1. bare Mo(110), MoO2Cl2 adsorbed on a full inhibitor layer of butylamine (bound by BuNH2 → C4H10N* + ½ H2; 5.9 per nm²), 1.54 nm² cell: r2SCAN+rVV10 (remark: it binds more strongly between the inhibitors; the adsorbed precursor is ionized, so this holds only at about one per cell) minimum interatomic distance between Mo of the adsorbed molecule and H of the inhibitor layer 3.06 Å, elevation of the precursor's Mo above the highest non-hydrogen atom of the undisturbed layer 2.5 Å, Q_Bader(adsorbate) -0.42 e